Simulation summary

1. Mg3VO4 [Pm-3m], neutral V vacancy, 32-atom cell: PBEsol (remark: doubtful: the moment doesn't fit the electron count, so bands are partly filled on this k-mesh) net μ_spin per cell 1.282 Bohr magnetons, maximum atom-resolved spin moment 2.320 Bohr magnetons
2. roquesite (copper indium disulfide), Se_In, on 1 of 8 sublattice sites: N12 (remark: doubtful: the moment doesn't fit the electron count, so bands are partly filled on this k-mesh) net μ_spin per cell 0.554 Bohr magnetons, maximum atom-resolved spin moment 0.095 Bohr magnetons
3. 2H-zinc monosulfide, Cr_Zn, Cr doping level: 5.56%: PBEsol net μ_spin per cell 4 Bohr magnetons, maximum atom-resolved spin moment 3.264 Bohr magnetons
4. Li2TlGaSe4 [I-4], neutral Ga vacancy, 64-atom cell: LDA net μ_spin per cell 0.988 Bohr magnetons, maximum atom-resolved spin moment 0.260 Bohr magnetons
5. U2RuC2 [I4/mmm], B substituting for C, 1 in 10: PBEsol (remark: doubtful) net μ_spin per cell 0.000 Bohr magnetons
6. Fr2PdSe2 [Immm], P_Se, on 1 of 14 sublattice sites: r2SCAN net μ_spin per cell 1 Bohr magnetons, maximum atom-resolved spin moment 0.334 Bohr magnetons
7. InGaAl5P7 [R3m], V_Al[0] (site 2 of 5), 42-atom simulation cell: EV93 (remark: doubtful) net μ_spin per cell 1.002 Bohr magnetons, maximum atom-resolved spin moment 0.086 Bohr magnetons
8. SrVP2O8 [C2/m], Se_O (site 2 of 3), on 1 of 24 sublattice sites: LDA+U net μ_spin per cell 3 Bohr magnetons, maximum atom-resolved spin moment 1.015 Bohr magnetons
9. BaTiAs2O8 [P-3], neutral Ti-on-As antisite, 36-atom cell: PBEsol (remark: doubtful: the cell isn't fully relaxed) net μ_spin per cell 1 Bohr magnetons, maximum atom-resolved spin moment 0.138 Bohr magnetons
10. lithium monophosphide [P2_1/c], Te_P (4-fold site), on 1 of 32 sublattice sites: LDA net μ_spin per cell 0.996 Bohr magnetons, maximum atom-resolved spin moment 0.145 Bohr magnetons
11. InGaAl2O6 [R3m], Zn_Ga, on 1 of 4 sublattice sites: optPBE-vdW net μ_spin per cell 1 Bohr magnetons, maximum atom-resolved spin moment 0.278 Bohr magnetons
12. BaSr3O4 [Pm-3m], As_O (next to 6 Sr), on 1 of 16 sublattice sites: AM05 net μ_spin per cell 0.998 Bohr magnetons
13. CdZn3STe3 [Pmm2], Sb_Te (next to 2 Cd and 2 Zn), on 1 of 12 sublattice sites: r²SCAN+D3(BJ)-ATM (remark: doubtful: the moment doesn't fit the electron count, so bands are partly filled on this k-mesh) net μ_spin per cell 0.778 Bohr magnetons, maximum atom-resolved spin moment 0.193 Bohr magnetons
14. wurtzite boron monophosphide [P6_3mc], Ni_B, on 1 of 36 sublattice sites: PBEsol (remark: doubtful: the moment doesn't fit the electron count, so bands are partly filled on this k-mesh) net μ_spin per cell 0.885 Bohr magnetons, maximum atom-resolved spin moment 0.284 Bohr magnetons
15. Mg2CdZnS4 [P3m1], V_Zn[0] (site 2 of 2), 48-atom simulation cell: optPBE-vdW (remark: doubtful: the moment doesn't fit the electron count, so bands are partly filled on this k-mesh) net μ_spin per cell 1.753 Bohr magnetons, maximum atom-resolved spin moment 0.245 Bohr magnetons
16. AlBN2 [P-4m2], V_N[0] (next to 4 B), 32-atom simulation cell: HSE06 (remark: doubtful) net μ_spin per cell 0.250 Bohr magnetons, maximum atom-resolved spin moment 0.025 Bohr magnetons